Q: What does r2SCAN give for YSc2SnC (P4/mmm)?
A: The density is 5.097 g/cm³, the mean distance to the nearest neighbour is 2.499 Å, the lattice constant a is 4.565 Å, the lattice constant c is 4.839 Å and the mean distance from the Sn site to its 12 nearest neighbours is 3.294 Å.

Task: estimate the r2SCAN result for monoclinic Ir4Rh2NiAl7 (#12).
Answer: density 10.99 g/cm³, mean distance to the nearest neighbour 2.556 Å, lattice constant a 12.54 Å, lattice constant b 4.227 Å, lattice constant c 8.959 Å and β of the conventional cell 128.9 °